First-principles data

With HSE06-D3(BJ)//r²SCAN+rVV10, we obtain for the reaction Ge2H6(g) → GeH3* + GeH3* (dissociative adsorption) at the two atoms of one dimer (bare Si and bare Si) on otherwise H-covered Si(001)-2×1, with one As atom just under the site (2.36 nm² cell) (remark: r2SCAN+rVV10 missed its lab check on barriers) an activation energy from the adsorbed state of 0.83 eV, a relative energy of the transition state (zero = separated reactants) of 0.19 eV and a max(E_j − E_i) over all states i and later states j of the reaction path of 0.83 eV.
With r²SCAN, we obtain for diffusion of oxygen-site sulfur via oxygen vacancies in baddeleyite (zirconium dioxide) (path: the lowest for long-range travel within one plane, charge +2) (remark: not checked against measurements) a migration barrier of 2.36 eV.
Calculations on the reaction N-H* + MoCl5 → N-MoCl4* + HCl at a full inhibitor layer of 1,2-ethanedithiol (bound by ethanedithiol + NH2* → C2H5S2* + NH3; 3.4 per nm²), less one molecule per cell, on amorphous Si3N4 surface with 4.3 NH2 nm⁻² and 4.3 NH nm⁻² (1.16 nm² cell, gas at 10 Pa) with transition-state theory on optB88-vdW//r²SCAN+rVV10 (remark: not checked against measurements; an unconfirmed saddle; its edge-sharing tetrahedra may be unusually reactive; one patch of a glass that a learned potential made; the reference layer relaxed to a lower form; the separated products may be too high; the slab has a lower form; with estimated vibrations) yield a log10 of the net rate per site in s⁻¹ at 250 °C, for this reaction in the absence of competing ones of -1.1, a log10 of the net rate per site in s⁻¹ at 400 °C, for this reaction in the absence of competing ones of -1.2 and a log10 of the net rate per site in s⁻¹ at 550 °C, for this reaction in the absence of competing ones of -1.3.
With HSE, we obtain for hydrogen in an interstitial position neighboring carbon substituting for oxygen in β-gallium(III) oxide (in its lowest form at each charge) (remark: not checked against measurements) a lowest principal elastic dipole moment at charge +3 and E_F = E_v (positive sign: defect expands the lattice) of -0.1 eV, an intermediate principal value of the force dipole tensor (elastic dipole, positive for dilation of the crystal) in the +3 charge state, E_F at the valence band top of 13.8 eV and a P_max(q = +3, E_F = E_VBM), largest eigenvalue of the elastic dipole tensor (positive = expansion) of 21.3 eV.
With transition-state theory on optB88-vdW//r²SCAN+rVV10, we obtain for the reaction [C4H9O3P]H* + RuO4 → [C4H9O3P]ORuO2(OH)* at a full inhibitor layer of butylphosphonic acid (bound by BuPO3H2 + OH* → PC4H10O3* + H2O; 0.7 per nm²) on SiOCH model surface of methylated a-SiO2 (2.8 Si-CH3/nm², 1.4 OH/nm²) (1.45 nm² cell, gas at 10 Pa) (remark: not checked against measurements; one patch of a glass that a learned potential made; the slab may have a lower form; with estimated vibrations) a log10 of the net rate per site in s⁻¹ at 150 °C, for this reaction in the absence of competing ones of -5.2, a log10 of the net rate per site in s⁻¹ at 250 °C, for this reaction in the absence of competing ones of -4.0 and a log10 of the net rate per site in s⁻¹ at 350 °C, for this reaction in the absence of competing ones of -3.5.
Calculations on SiCl3CH2CHCH2(ads) → SiCl2CH2CHCH2(ads) + Cl(ads) on NiSi(111) with mixed Ni/Si termination with rev-vdW-DF2 (remark: not checked against measurements) yield an energy of reaction with all species adsorbed separately of -1.20 eV.
Calculations on an O atom (bonded to 3 In and 1 Ga; 3.35 Å from the defect) at an O vacancy (charge +2; the missing O was bonded to 3 In; nearest metals In at 2.3 Å, In at 2.6 Å, In at 2.7 Å, Ga at 2.8 Å and Ga at 3.1 Å) in a-InGaZnO4 (cooling rate 3 K/ps) with LAK on r²SCAN geometries (remark: such values missed their lab check; a learned potential made the glass) yield a ¹⁷O quadrupolar coupling constant C_Q of 3.84 MHz.
Calculations on O solute atom at a CSL interface of Rh(111) and Ti(0001) (one solute atom per 1.00 nm², matched at 16:13 surface cells, rotated by 13.9°, Ti strained by 1.6% and 1.6%) with GGA-PBEsol (remark: not checked against measurements; an idealized interface, with no sites tried inside the Ti; a lower structure may exist) yield a min E_seg vs. interstitial solute in bulk Rh (E_seg < 0: segregation favored) of -5.83 eV.